First-principles data

monolayer SnGeSeTe in the SnS structure (Ge, Se above, Sn, Te below), coherent polarization reversal at fixed lattice / PBEsol (remark: not checked against measurements; the gap closes away from the polar form, so it's sensitive to the k-mesh) / switching barrier 120.11 meV per 4-atom cell
Janus monolayer of SnS-type Pb2STe with the PbS half above and the PbTe half below, coherent polarization reversal at fixed lattice / r²SCAN+rVV10 (remark: not checked against measurements) / switching barrier 39.29 meV per 4-atom cell